DFT results

PBEsol + non-self-consistent spin-orbit coupling on rescaled r²SCAN geometries predicts that a free-standing (110) slab, 1.48 nm thick, of RuAl (ruthenium aluminide) (space group #221) (7 atomic layers, 300 K, current along [001]) (remark: not checked against measurements; functionals differ widely on its moments) has a ballistic electrical conductance per unit width with a rigid -0.2 eV shift of the Fermi level of 22.6 G₀/nm, a ballistic electrical conductance per unit width with a rigid -0.1 eV shift of the Fermi level of 21.9 G₀/nm, a ballistic electrical conductance per unit width with a rigid +0.1 eV shift of the Fermi level of 20.6 G₀/nm and a ballistic electrical conductance per unit width with a rigid +0.2 eV shift of the Fermi level of 19.2 G₀/nm.
ωB97M-V/SMD//B3LYP-D4 with no outer waters gives the aqueous half-reaction [VOF3(HF)(H2O)] + H⁺ + e⁻ ⇌ [VF4(H2O)2] (remark: this method missed its lab check; the method's mean absolute error on like measurements is 0.49 V) a standard electrode potential relative to the standard hydrogen electrode (SHE) of 1.40 V.
r²SCAN+rVV10//rev-vdW-DF2 gives the reaction Ni(acac)2* → Ni(CH3C(O)CHC(CH2)O)(acac)* + H* on Ni/Si-terminated NiSi(111) precovered with 2.6 H per nm² (1.54 nm² cell, acac: acetylacetonate) (remark: the same calculation in rev-vdW-DF2 missed its lab check on clean surfaces' barriers) a transition-state energy relative to the gas-phase reactant of -1.50 eV and a transition-state energy relative to that on the clean surface, both referenced to the gas phase of 0.87 eV.
DD-PBE0 on HSE06 geometries predicts that Al replacing Ti in tetragonal strontium titanate (charge 0, spin 1/2, about C1 symmetry, nucleus: Ti with 6 O at 1.82 to 2.16 Å, 2.16 Å from the atom with the most spin) (remark: this charge is never the stable one; some of the distortion may be the host's own) has an isotropic hyperfine parameter a for ⁴⁷Ti of 2.18 MHz, an A_dip(⁴⁷Ti) (A∥ = A_iso + 2A_dip) of -0.15 MHz and a Voronoi atomic spin population ρ of -0.019 electrons.